First-principles data

## amorphous In-Ga-Zn oxide (In:Ga:Zn = 1:2:1), O atom (bonded to 3 Ga at 1.84 to 1.98 Å), defect-free, quenched sample 8
DFT (r2SCAN) results
remark: such values missed their lab check; a learned potential made the glass
¹⁷O C_Q: 4.76 MHz
η_Q: 0.19

## bare Co(0001), reaction F* + SiMe3* → SiMe3F (ligand's removal by a reducing agent's fragment; following SiMe3F → SiMe3* + F*; the grafted Si is bonded to three Co of the surface), 0.84 nm² cell
transition-state theory on rev-vdW-DF2//r²SCAN+rVV10 results
remark: not checked against measurements; a lower path may exist
lg(k/s⁻¹) at 100 °C: 0.7
lg(k/s⁻¹) at 200 °C: 3.3
lg(k/s⁻¹) at 300 °C: 4.9
lg(k/s⁻¹) at 400 °C: 6.1

## TaC in Fm3̄m, potassium diffusing by the vacancy mechanism, substituting for Ta, as a complex with a vacant Ta site
RPBE on r²SCAN geometries results
remark: not checked against measurements
vacancy–solute binding energy, positive for attraction: -0.13 eV

## 2H-MoSe₂ (space group P63/mmc) doped with 2.0×10²¹ cm⁻³ chlorine occupying 6.25% of the selenium sites, layered bulk, q = 0 dopants in a periodic supercell, cell fixed at the host r2SCAN+rVV10 lattice, dopant site 3m, spin-orbit coupling not included
r²SCAN on r²SCAN+rVV10 geometries results
remark: the same calculation in HSE06 missed its lab check; another form is close in energy, and other methods may prefer it; the sampled k-points may miss some valleys
electron optical effective mass (undoped host, same electron concentration, jellium background): 0.773 m_e
unscreened Drude plasma energy with the dopants replaced by jellium at the same free-electron density: 1.90 eV

## substitutional chlorine impurity (Cl_O) in an amorphous oxide of In and Zn in the atomic ratio 1:5
hybrid DFT (HSE06) results
remark: a learned potential made the glass; not checked against measurements; the sites that gave a value needn't be typical
RMS deviation of the O vacancy filling reaction energy from its site average (source ½Cl₂, q = 0 unfilled and +1 filled, electron chemical potential at the CBM): 0.28 eV
RMS deviation of the O vacancy filling reaction energy from its site average (source ½Cl₂, q = +2 unfilled and +1 filled, electron chemical potential at the CBM): 0.39 eV

## a layer of atomic N on the Ni/Si-terminated NiSi(010) surface, axes b < a < c, 5.2 N atoms/nm²
r²SCAN+rVV10 on rescaled rev-vdW-DF2 geometries results
remark: the same calculation in rev-vdW-DF2 missed its lab check on pure metals
average N adsorption energy referenced to gaseous NH₃ less 3/2 H₂, negative if exothermic: -0.25 eV

## Ru(0001) with 1 ML of H in fcc sites, Al atom (bonded to C and 2 Cl, and to Ru of the surface) of intact adsorbed AlMeCl2, θ = 0.99 nm⁻²
r²SCAN ΔSCF on r²SCAN+rVV10 geometries results
remark: its lab check passed, but had no case like this; its calibration, in a metal, may not carry over
Al 2p3/2 core-level binding energy relative to E_F (calibrated against one experimental peak): 73.23 eV

## wurtzite GaN in P63mc, Sc on Ga's site next to interstitial N, charge 0, spin 1/2, about C1 symmetry, nucleus: Ga with 4 N at 1.84 to 1.93 Å, 1.84 Å from the atom with the most spin
DD-PBE0 on HSE06 geometries results
remark: the isotropic part lacks core polarization
⁶⁹Ga isotropic hyperfine coupling: -64.3 MHz
b(⁶⁹Ga) (axial hf term, A∥ = a + 2b): 1.61 MHz

## In3AlAs4 in P-43m, cubic, Er incorporated on the In sublattice, ordered alloy
hybrid DFT (HSE06) results
distance between Er and its nearest neighbor As in the 0 charge state: 2.74 Å
erbium displacement from the lattice site in the 0 charge state: 0.02 Å

## cubic Y2O3 in Ia-3, Ni on Y's site, on the Y site with 6 O neighbours at a mean 2.28 Å, net spin 1 μB at charge 0 and 2 μB at charge -1
hybrid DFT (HSE06) results
mass-weighted lattice relaxation ΔQ between the 0 and -1 charge states: 2.74 amu^½ Å
largest single-atom relaxation between charge states 0 and -1: 0.25 Å

## Mo(110)-(2×1) with 0.5 ML of O in threefold hollow sites, Co atom (in C12H10Co2O6; bonded to 6 C and Co) of reacted dicobalt hexacarbonyl tert-butylacetylene (rearranged), θ = 0.55 nm⁻²
r²SCAN ΔSCF on r²SCAN+rVV10 geometries results
remark: not checked against measurements; other products may be lower; less sure for a transition metal in a compound
core-level Co 2p3/2 binding-energy shift (relative to Co bonded to 5 C and Co in gaseous CCTBA, after adding the adsorbate-free surface's work function): -1.26 eV
initial-state part of the Co 2p3/2 shift (relative to Co bonded to 5 C and Co in gaseous CCTBA, after adding the adsorbate-free surface's work function): 0.68 eV
final-state (screening) part of the Co 2p3/2 shift (relative to Co bonded to 5 C and Co in gaseous CCTBA, after adding the adsorbate-free surface's work function): -1.94 eV

## C₂H₂* → 2 CH* on mixed Al/Co-terminated CoAl(110) with 4.4 CO/nm² preadsorbed, surface cell area 0.91 nm²
rev-vdW-DF2 results
breaking C–C bond length in the transition state: 2.15 Å
magnitude of the imaginary frequency at the transition state in the rigid-slab approximation: 303 cm^-1
net atomic Bader charges summed over the adsorbate in the transition state: -1.98 e
zero-point energy correction to the forward activation energy: -0.08 eV

## the reaction Al(EtCp)Cl* → AlCl* + (EtCp)* on Al-terminated NiAl(100)
r²SCAN+rVV10//rev-vdW-DF2 results
remark: the same calculation in rev-vdW-DF2 missed its lab check; an adsorbate's ring lies on the surface, and has nearly left its metal; the barrier may be far too high, as the path may not begin at the reactant's lowest pose; no saddle, as the path falls straight to the products
E_a along the proposed path (from the adsorbed reactant): 0.56 eV

## AlH3(N(CH3)3) adsorbed on Al/Sc-terminated Al3Sc(111) precovered with 2.5 acac per nm², 2.03 nm² cell, acac: acetylacetonate
rev-vdW-DF2 results
remark: this method missed its lab check on clean surfaces; it may split as it lands; an adsorbed state may be short-lived; the clean surface's cell may differ in width
adsorption energy penalty vs. the clean surface (positive = weaker binding): 0.58 eV

## Br atom transfer from adsorbed SiBr₂CH₃ to the Si-terminated Mo₅Si₃(110) surface, leaving SiBrCH₃*
r²SCAN+rVV10//rev-vdW-DF2 results
remark: the same calculation in rev-vdW-DF2 missed its lab check; the saddle is mainly another motion than the bond's breaking
activation energy (E_a) relative to the adsorbed reactant state: 0.20 eV

## GaSb in F4̄3m, F_i at the Ga-terminated core of the 90° Shockley partial, Burgers vector 1/6⟨112⟩, line along ⟨110⟩, glide plane (111), core structure: glide set, with the double-period reconstruction, one defect per 17.3 Å of line
HSE06 on r²SCAN geometries results
remark: not checked against measurements; an electronic state is unsure
most stable charge state at the dislocation core with the Fermi level at mid-gap: 0.00 e
most stable charge state in the bulk with the Fermi level at mid-gap: -1 e
charge transition level ε(+1/-1) in the bulk, relative to the VBM: 0.14 eV

## α-cristobalite SiO2(101) with 4.9 single silanols per nm², Cl atom (in Cl3V; bonded to V) of the adsorbed product of the step O-H* + VCl4 → O-VCl3* + HCl, coverage 0.61 per nm²
PBEsol ΔSCF on r²SCAN+rVV10 geometries results
remark: its lab check passed, but had no case like this; the product may have lower forms
binding energy E_b of the chlorine 2p3/2 level with respect to the vacuum level of the surface without adsorbates (calibrated to one measured line): 204.20 eV

## cubic diamond (C), Sc_C, charge 0, spin 1/2, about Cs symmetry, nucleus: Sc with 12 C at 1.86 to 2.64 Å, part of the defect, 1.86 Å from the atom with the most spin
DD-PBE0 on HSE06 geometries results
remark: transition-metal guests' couplings missed their lab check; the orbital term is left out, and may be large
scandium-45 isotropic hyperfine constant: -14.1 MHz
b(⁴⁵Sc) (where A_∥ = a + 2b): 63.7 MHz

## VN in P-6m2, Fe on N's site
PBEsol on r²SCAN geometries results
remark: not checked against measurements
solution energy of Fe relative to bulk Fe and N₂: 7.99 eV

## SiH₂Cl₂ on alpha-Al₂O₃(11̄02) bearing 4.1 singly coordinated OH and 4.1 bridging OH per nm², 0.82 intact molecules per nm²
ωB97M-V//r²SCAN+rVV10 results
remark: not checked against measurements; at best metastable, as a reacted form is lower in r2SCAN+rVV10
E_slab+ads − E_slab − E_ads,free: -1.72 eV

## ordered Hf₀.₅Zr₀.₅O₂ in Pc, Sr_Hf, polar orthorhombic phase, Hf and Zr in alternate (001) planes, charge -1, spin 1/2, about C1 symmetry, nucleus: Zr with 7 O at 2.01 to 2.35 Å, 2.1 Å from the atom with the most spin
hybrid DFT (HSE06) results
remark: this charge is never the stable one
C_Q(⁹¹Zr): -13.8 MHz
quadrupolar asymmetry parameter η_Q: 0.86
∫(ρ↑ − ρ↓) dV over the atom's Voronoi cell: -0.013 electrons
PAW-sphere s spin population of the atom: -0.003 electrons
spin-up minus spin-down p occupation in the atom's PAW sphere: -0.001 electrons
integrated d spin density inside the atomic PAW sphere: -0.010 electrons

## single Mg adatom on uncoated InP(110)
transition-state theory on PBEsol with r²SCAN+rVV10's prefactor results
remark: the same calculation in r2SCAN+rVV10 missed its lab check on barriers; the adatom is metastable, as it's lower once it enters or rearranges the surface
Γ_hop per path in the second easiest direction at 25 °C: 1.4e-07 s⁻¹
Γ_hop per path in the second easiest direction at 100 °C: 0.0013 s⁻¹
Γ_hop per path in the second easiest direction at 250 °C: 41 s⁻¹
Γ_hop per path in the second easiest direction at 400 °C: 13000 s⁻¹

## clean Si(001)-2×1, with its top layer of As, neutral In atom on Si's site, 2.36 nm² cell
HSE06-D3(BJ)//r²SCAN+rVV10 results
remark: r2SCAN+rVV10 missed its lab check
E_seg(9→2), negative = favourable: -0.94 eV
E_seg, 9th → 4th layer, under a dimer row (negative if favorable): 0.26 eV
E(layer 6) − E(layer 9): -0.05 eV

## non-crystalline In–Ga–Zn oxide with [In]:[Ga]:[Zn] = 1:3:2, In atom (bonded to 5 O; 3.36 Å from the defect) at interstitial H (charge +1; as a hydroxyl; nearest metals Ga at 2.4 Å, Ga at 2.5 Å, Ga at 2.5 Å, Zn at 2.6 Å and In at 3.1 Å)
HSE06 on r²SCAN geometries results
remark: such values missed their lab check, which had only other elements; a learned potential made the glass
¹¹⁵In NQCC (C_Q): 306 MHz